Crystal	Symmetry	System	Method	Remark	Result
β-silicon nitride	-	interstitial Cr atom	HSE06 hybrid DFT	a lower state may be missing; this method missed its lab check on levels	zero phonon line (electron capture at charge +2) 4.00 eV; relaxation energy (electron capture at charge +2) 0.94 eV; mean phonon energy (electron capture at charge +2) 71 meV; classical barrier to nonradiative capture (electron capture at charge +2) 2.50 eV; emission peak if radiative (electron capture at charge +2) 3.06 eV; emission width at 300 K (electron capture at charge +2) 0.65 eV
cubic dysprosium(III) oxide	-	W substitutional on Dy, site 8a, first coordination shell 6 × O, average site–O distance 2.28 Å	HSE06 hybrid DFT	-	zero phonon line (electron capture at charge +3) 2.76 eV; relaxation energy (electron capture at charge +3) 1.07 eV; mean phonon energy (electron capture at charge +3) 82 meV; lower bound on the Huang Rhys factor (electron capture at charge +3) 13.1; classical barrier to nonradiative capture (electron capture at charge +3) 0.66 eV; emission peak if radiative (electron capture at charge +3) 1.69 eV
ZnInGaO4	R3m	K on Ga's site	r²SCAN with HSE06 band edges + a polaron self-interaction correction	-	zero phonon line (electron capture at charge -1) 1.33 eV; relaxation energy (electron capture at charge -1) 1.06 eV; mean phonon energy (electron capture at charge -1) 41 meV; lower bound on the Huang Rhys factor (electron capture at charge -1) 26.0; classical barrier to nonradiative capture (electron capture at charge -1) 0.02 eV
tetragonal barium titanium oxide	-	Cr substitutional on Ti	HSE06 hybrid DFT	the perfect host is probably unstable at 0 K; a charge may not be stable; this method missed its lab check on levels	zero phonon line (electron capture at charge 0) 2.19 eV; relaxation energy (electron capture at charge 0) 1.38 eV; mean phonon energy (electron capture at charge 0) 77 meV; lower bound on the Huang Rhys factor (electron capture at charge 0) 17.9; classical barrier to nonradiative capture (electron capture at charge 0) 0.12 eV; emission peak if radiative (electron capture at charge 0) 0.81 eV
3C-silicon carbide	-	Ca substitutional on Si	HSE06 hybrid DFT	-	zero phonon line (hole capture at charge -1) 1.24 eV; relaxation energy (hole capture at charge -1) 0.43 eV; mean phonon energy (hole capture at charge -1) 58 meV; lower bound on the Huang Rhys factor (hole capture at charge -1) 7.3; classical barrier to nonradiative capture (hole capture at charge -1) 0.39 eV; emission peak if radiative (hole capture at charge -1) 0.81 eV
Si2ON2	Cmc21	Ga on Si's site	DD-RSH-CAM	a lower state may be missing; this method missed its lab check on levels	zero phonon line (electron capture at charge 0) 6.25 eV; relaxation energy (electron capture at charge 0) 1.25 eV; mean phonon energy (electron capture at charge 0) 93 meV; lower bound on the Huang Rhys factor (electron capture at charge 0) 13.4; classical barrier to nonradiative capture (electron capture at charge 0) 4.98 eV; emission peak if radiative (electron capture at charge 0) 4.99 eV
h-boron nitride	P63/mmc, No. 194	Gd substitutional on B	DD-RSH-CAM	-	zero phonon line (electron capture at charge +1) 5.39 eV; relaxation energy (electron capture at charge +1) 0.88 eV; mean phonon energy (electron capture at charge +1) 110 meV; classical barrier to nonradiative capture (electron capture at charge +1) 5.80 eV; emission peak if radiative (electron capture at charge +1) 4.51 eV; emission width at 300 K (electron capture at charge +1) 0.74 eV
GaAl7N8	Cm, No. 8	interstitial C atom, ordered alloy	r²SCAN with HSE06 band edges	a lower state may be missing	zero phonon line (hole capture at charge 0) 2.97 eV; relaxation energy (hole capture at charge 0) 1.16 eV; emission width at 300 K (hole capture at charge 0) 0.78 eV
rutile SnO2	P42/mnm	Ga on Sn's site	r²SCAN with HSE06 band edges + a polaron self-interaction correction	this method missed its lab check on levels	zero phonon line (electron capture at charge 0) 1.90 eV; relaxation energy (electron capture at charge 0) 0.98 eV; mean phonon energy (electron capture at charge 0) 55 meV; lower bound on the Huang Rhys factor (electron capture at charge 0) 17.9; classical barrier to nonradiative capture (electron capture at charge 0) 0.22 eV; emission width at 300 K (electron capture at charge 0) 0.61 eV
HZO	Cmmm, No. 65	In substitutional on Zr	r²SCAN with HSE06 band edges + a polaron self-interaction correction	this method missed its lab check on levels	zero phonon line (electron capture at charge 0) 4.67 eV; relaxation energy (electron capture at charge 0) 1.27 eV; mean phonon energy (electron capture at charge 0) 48 meV; lower bound on the Huang Rhys factor (electron capture at charge 0) 26.3; classical barrier to nonradiative capture (electron capture at charge 0) 2.27 eV; emission width at 300 K (electron capture at charge 0) 0.68 eV
3R-MoS2	R3m	Ru on Mo's site	HSE06 hybrid DFT	-	zero phonon line (electron capture at charge +1) 1.02 eV; relaxation energy (electron capture at charge +1) 0.20 eV; mean phonon energy (electron capture at charge +1) 25 meV; lower bound on the Huang Rhys factor (electron capture at charge +1) 8.2; classical barrier to nonradiative capture (electron capture at charge +1) 0.82 eV; emission peak if radiative (electron capture at charge +1) 0.82 eV
rutile titania	P42/mnm, No. 136	interstitial Ni atom	HSE06 hybrid DFT	a lower state may be missing; this method missed its lab check on levels	zero phonon line (electron capture at charge +3) 1.96 eV; relaxation energy (electron capture at charge +3) 1.02 eV; mean phonon energy (electron capture at charge +3) 82 meV; lower bound on the Huang Rhys factor (electron capture at charge +3) 12.5; classical barrier to nonradiative capture (electron capture at charge +3) 0.21 eV; emission peak if radiative (electron capture at charge +3) 0.93 eV
wurtzite CdSe	P63mc	interstitial N	HSE06 hybrid DFT	a lower state may be missing; this method missed its lab check on levels	zero phonon line (hole capture at charge 0) 0.90 eV; relaxation energy (hole capture at charge 0) 0.59 eV; mean phonon energy (hole capture at charge 0) 44 meV; classical barrier to nonradiative capture (hole capture at charge 0) 0.04 eV
wurtzite cadmium(II) sulfide	-	Sn substitutional on Cd	HSE06 hybrid DFT	a charge may not be stable	zero phonon line (hole capture at charge +1) 1.46 eV; relaxation energy (hole capture at charge +1) 0.69 eV; mean phonon energy (hole capture at charge +1) 33 meV; lower bound on the Huang Rhys factor (hole capture at charge +1) 20.8; classical barrier to nonradiative capture (hole capture at charge +1) 0.21 eV; emission peak if radiative (hole capture at charge +1) 0.76 eV
GeSi3	P-4m2, No. 115	Ta substitutional on Ge, ordered alloy	DD-RSH-CAM	this method missed its lab check on levels	zero phonon line (electron capture at charge +1) 0.60 eV; relaxation energy (electron capture at charge +1) 0.29 eV; mean phonon energy (electron capture at charge +1) 15 meV; classical barrier to nonradiative capture (electron capture at charge +1) 0.09 eV; emission peak if radiative (electron capture at charge +1) 0.31 eV; emission width at 300 K (electron capture at charge +1) 0.29 eV
rhombohedral aluminum trifluoride	-	Y substitutional on Al	r²SCAN with HSE06 band edges + a polaron self-interaction correction	-	zero phonon line (electron capture at charge +1) 8.60 eV; relaxation energy (electron capture at charge +1) 2.48 eV; mean phonon energy (electron capture at charge +1) 62 meV; lower bound on the Huang Rhys factor (electron capture at charge +1) 39.8; classical barrier to nonradiative capture (electron capture at charge +1) 3.77 eV; emission width at 300 K (electron capture at charge +1) 1.01 eV
2H-tungsten disulphide	P63/mmc, No. 194	Bi substitutional on W	r²SCAN+rVV10 with HSE06 band edges	not converged with the cell's size; a lower state may be missing; this method missed its lab check on levels	zero phonon line (electron capture at charge 0) 1.23 eV; relaxation energy (electron capture at charge 0) 0.02 eV; emission width at 300 K (electron capture at charge 0) 0.08 eV
diamond (carbon)	-	Er on a lattice site	HSE06 hybrid DFT	not converged with the cell's size; not checked against measurements	zero phonon line (electron capture at charge 0) 3.02 eV; relaxation energy (electron capture at charge 0) 0.38 eV; mean phonon energy (electron capture at charge 0) 68 meV; classical barrier to nonradiative capture (electron capture at charge 0) 4.62 eV; emission peak if radiative (electron capture at charge 0) 2.64 eV; emission width at 300 K (electron capture at charge 0) 0.41 eV
silicon	-	I on a lattice site	HSE06 hybrid DFT	-	zero phonon line (electron capture at charge +2) 0.74 eV; relaxation energy (electron capture at charge +2) 0.05 eV; emission peak if radiative (electron capture at charge +2) 0.69 eV; emission width at 300 K (electron capture at charge +2) 0.11 eV
ferroelectric LN	-	La substitutional on Li	r²SCAN with HSE06 band edges	the carriers may be the host's own; a charge may not be stable	zero phonon line (electron capture at charge +3) 4.30 eV; relaxation energy (electron capture at charge +3) 1.05 eV; mean phonon energy (electron capture at charge +3) 62 meV; lower bound on the Huang Rhys factor (electron capture at charge +3) 16.9; classical barrier to nonradiative capture (electron capture at charge +3) 2.51 eV; emission width at 300 K (electron capture at charge +3) 0.66 eV
YAG (Y3Al5O12)	Ia-3d	Zr on Al's site, on the 16a site with 6 O neighbours at a mean 1.92 Å	DD-RSH-CAM	a lower state may be missing; a charge may not be stable; this method missed its lab check on levels	zero phonon line (hole capture at charge 0) 7.13 eV; relaxation energy (hole capture at charge 0) 1.31 eV; mean phonon energy (hole capture at charge 0) 65 meV; lower bound on the Huang Rhys factor (hole capture at charge 0) 20.3; classical barrier to nonradiative capture (hole capture at charge 0) 6.44 eV; emission peak if radiative (hole capture at charge 0) 5.81 eV
Zn4SeS3	P-43m, No. 215	As substitutional on Se, ordered alloy	DD-RSH-CAM	this method missed its lab check on levels	zero phonon line (electron capture at charge 0) 2.35 eV; relaxation energy (electron capture at charge 0) 0.55 eV; mean phonon energy (electron capture at charge 0) 27 meV; lower bound on the Huang Rhys factor (electron capture at charge 0) 20.1; classical barrier to nonradiative capture (electron capture at charge 0) 1.49 eV; emission peak if radiative (electron capture at charge 0) 1.81 eV
zinc telluride	-	Ta substitutional on Zn	HSE06 hybrid DFT	-	zero phonon line (hole capture at charge 0) 1.63 eV; relaxation energy (hole capture at charge 0) 0.24 eV; mean phonon energy (hole capture at charge 0) 16 meV; lower bound on the Huang Rhys factor (hole capture at charge 0) 15.4; classical barrier to nonradiative capture (hole capture at charge 0) 2.02 eV; emission peak if radiative (hole capture at charge 0) 1.39 eV
zinc(II) selenide	-	interstitial Ru atom	DD-RSH-CAM	a lower state may be missing; this method missed its lab check on levels	zero phonon line (hole capture at charge 0) 1.88 eV; relaxation energy (hole capture at charge 0) 0.46 eV; mean phonon energy (hole capture at charge 0) 20 meV; lower bound on the Huang Rhys factor (hole capture at charge 0) 23.0; classical barrier to nonradiative capture (hole capture at charge 0) 1.10 eV; emission peak if radiative (hole capture at charge 0) 1.42 eV
normal spinel magnesium aluminum oxide	-	Co substitutional on Mg	HSE06 hybrid DFT	this method missed its lab check on levels	zero phonon line (electron capture at charge +1) 5.26 eV; relaxation energy (electron capture at charge +1) 1.20 eV; mean phonon energy (electron capture at charge +1) 91 meV; lower bound on the Huang Rhys factor (electron capture at charge +1) 13.2; classical barrier to nonradiative capture (electron capture at charge +1) 3.45 eV; emission peak if radiative (electron capture at charge +1) 4.07 eV
zinc-blende GeSi	-	Cd substitutional on Ge	HSE06 hybrid DFT	a charge may not be stable	zero phonon line (electron capture at charge 0) 0.56 eV; relaxation energy (electron capture at charge 0) 0.13 eV; mean phonon energy (electron capture at charge 0) 40 meV; lower bound on the Huang Rhys factor (electron capture at charge 0) 3.3; classical barrier to nonradiative capture (electron capture at charge 0) 0.35 eV; emission peak if radiative (electron capture at charge 0) 0.43 eV
InAl7N8	Cm, No. 8	As substitutional on Al, ordered-alloy cell, site 2a, N coordination number 4, mean interatomic distance to these N atoms 1.91 Å	r²SCAN with HSE06 band edges	-	zero phonon line (hole capture at charge 0) 2.69 eV; relaxation energy (hole capture at charge 0) 1.15 eV; mean phonon energy (hole capture at charge 0) 55 meV; lower bound on the Huang Rhys factor (hole capture at charge 0) 20.8; classical barrier to nonradiative capture (hole capture at charge 0) 0.51 eV; emission width at 300 K (hole capture at charge 0) 0.67 eV
GeAsSe	Pnna, No. 52	Sb substitutional on Se	r²SCAN+rVV10 with HSE06 band edges	this method missed its lab check on levels	zero phonon line (hole capture at charge -1) 1.35 eV; relaxation energy (hole capture at charge -1) 0.13 eV; mean phonon energy (hole capture at charge -1) 24 meV; lower bound on the Huang Rhys factor (hole capture at charge -1) 5.4; classical barrier to nonradiative capture (hole capture at charge -1) 2.84 eV; emission width at 300 K (hole capture at charge -1) 0.20 eV
ferroelectric orthorhombic hafnium dioxide	-	Nb substitutional on Hf	r²SCAN with HSE06 band edges	this method missed its lab check on levels	zero phonon line (hole capture at charge 0) 3.89 eV; relaxation energy (hole capture at charge 0) 0.94 eV; mean phonon energy (hole capture at charge 0) 73 meV; lower bound on the Huang Rhys factor (hole capture at charge 0) 12.9; classical barrier to nonradiative capture (hole capture at charge 0) 2.31 eV; emission width at 300 K (hole capture at charge 0) 0.66 eV
B-tantalum(V) oxide	-	Bi substitutional on Ta	r²SCAN with HSE06 band edges	-	zero phonon line (hole capture at charge -1) 2.48 eV; relaxation energy (hole capture at charge -1) 0.93 eV; mean phonon energy (hole capture at charge -1) 70 meV; lower bound on the Huang Rhys factor (hole capture at charge -1) 13.3; classical barrier to nonradiative capture (hole capture at charge -1) 0.64 eV; emission width at 300 K (hole capture at charge -1) 0.64 eV
monoclinic ZrO2	P21/c	Ba on Zr's site	DD-RSH-CAM	-	zero phonon line (electron capture at charge -1) 4.00 eV; relaxation energy (electron capture at charge -1) 1.56 eV; mean phonon energy (electron capture at charge -1) 68 meV; lower bound on the Huang Rhys factor (electron capture at charge -1) 22.9; classical barrier to nonradiative capture (electron capture at charge -1) 0.95 eV; emission peak if radiative (electron capture at charge -1) 2.44 eV
YAl3N4	Cm, No. 8	Ta substitutional on Al, ordered-alloy cell, site 2a, N coordination number 4, mean interatomic distance to these N atoms 1.95 Å	DD-RSH-CAM	-	zero phonon line (hole capture at charge +1) 3.34 eV; relaxation energy (hole capture at charge +1) 0.92 eV; mean phonon energy (hole capture at charge +1) 72 meV; lower bound on the Huang Rhys factor (hole capture at charge +1) 12.7; classical barrier to nonradiative capture (hole capture at charge +1) 1.61 eV; emission peak if radiative (hole capture at charge +1) 2.43 eV